Simulation summary

Mn2ZnN [Cmcm] by r2SCAN -> net spin moment 0.00 μB per atom
NaPbVF6 [P-31c] by HSE06 -> calculated lowest direct bandgap 3.58 eV, calculated electronic band gap E_g with SOC included 3.52 eV
La2Pt4GaAs3 [P-4m2] by r2SCAN -> volume 19.6 A^3/atom
Pd6ZnAs2 [C2/m] by r2SCAN -> 4d orbital population per Pd atom (occupied states) 9.3, Pd 4d-band center vs. E_F (occupied states) -2.89 eV, 3d orbital population per Zn atom (occupied states) 10, Zn 3d-band center vs. E_F (occupied states) -7.55 eV, 4s orbital population per As atom (occupied states) 1.7, As 4s-band center vs. E_F (occupied states) -11.46 eV
YCu3Ti4O12 [Im-3] by r²SCAN+U -> magnetization 0.11 T, spin polarization at E_F -100 %
Rb3Ca2BiO6 [C2/m] by r2SCAN -> minimum bismuth–oxygen bond distance d_min 2.16 Å, minimum calcium–oxygen bond distance d_min 2.40 Å, minimum rubidium–oxygen bond distance d_min 2.82 Å
RhPt2Au [R-3m] by r2SCAN -> ε″ (interband, 3 eV) 13, ε″ (interband, 5 eV) 4.9
MgPd2Ga5 [Immm] by r2SCAN -> 4d orbital population per Pd atom (occupied states) 9.3, Pd 4d-band center vs. E_F (occupied states) -3.96 eV, 4s orbital population per Ga atom (occupied states) 1.1, Ga 4s-band center vs. E_F (occupied states) -6.50 eV, 4p orbital population per Ga atom (occupied states) 2.1, Ga 4p-band center vs. E_F (occupied states) -4.10 eV